Relaxed structures from a DFT study of the reaction C2H5* + H* → C2H6(g) (recombinative desorption) at two bonded surface atoms (In-C2H5 and P-H) on otherwise clean InP(110)

They can include metastable forms and reference structures, such as a clean host or a free molecule. Learned potentials proposed many of the starting structures, and made any amorphous part.

A slab (C2H18In30P30), relaxed in r2SCAN+rVV10 with the first 24 atoms held:
80
Lattice="12.4857 0 0 0 11.7716 0 0 0 27.5" pbc="T T F"
H 0 1.01 6
H 4.162 1.01 6
H 8.324 1.01 6
H 0 6.896 6
H 4.162 6.896 6
H 8.324 6.896 6
H 2.081 3.589 6.261
H 6.243 3.589 6.261
H 10.405 3.589 6.261
H 2.081 9.475 6.261
H 6.243 9.475 6.261
H 10.405 9.475 6.261
In 0 0 7.429
In 4.162 0 7.429
In 8.324 0 7.429
P 2.081 4.414 7.429
P 6.243 4.414 7.429
P 10.405 4.414 7.429
In 0 5.886 7.429
In 4.162 5.886 7.429
In 8.324 5.886 7.429
P 2.081 10.3 7.429
P 6.243 10.3 7.429
P 10.405 10.3 7.429
P -0.001 1.386 9.536
P 4.163 1.386 9.536
P 8.322 1.395 9.528
In 2.082 2.856 9.463
In 6.241 2.867 9.48
In 10.404 2.865 9.48
P 0 7.287 9.525
P 4.163 7.265 9.544
P 8.322 7.273 9.537
In 6.237 8.746 9.476
In 2.093 8.75 9.481
In 10.397 8.752 9.477
P 2.084 4.325 11.551
P 6.244 4.305 11.59
P 10.402 4.305 11.598
In 4.179 5.797 11.62
In 8.319 5.792 11.593
In 12.477 5.79 11.559
P 2.085 10.181 11.604
P 6.251 10.183 11.591
P 10.391 10.197 11.586
In -0.001 11.66 11.578
In 4.17 11.662 11.581
In 8.315 11.689 11.58
In 2.095 2.823 13.616
P 12.484 7.313 13.626
P 4.18 1.384 13.67
P 8.288 1.416 13.656
P 12.482 1.385 13.665
In 10.39 2.849 13.735
P 4.176 7.213 13.717
P 8.316 7.257 13.693
In 6.216 8.732 13.732
In 10.379 8.757 13.728
In 6.21 2.94 13.778
In 2.141 8.731 13.754
In 12.316 5.461 15.285
In 0.004 11.246 15.306
In 4.169 11.257 15.327
In 8.321 11.288 15.3
In 8.29 5.361 15.37
P 2.132 4.454 15.602
In 4.383 5.876 15.914
P 6.237 4.123 16.013
P 10.383 4.106 15.994
P 2.084 10.023 15.977
P 6.258 10.027 15.957
P 10.396 10.032 15.955
H 1.923 3.556 16.679
H 4.557 8.011 17.578
C 4.124 7.024 17.753
H 3.049 7.162 17.89
H 5.844 6.208 18.811
C 4.768 6.335 18.95
H 4.352 5.34 19.124
H 4.626 6.912 19.869
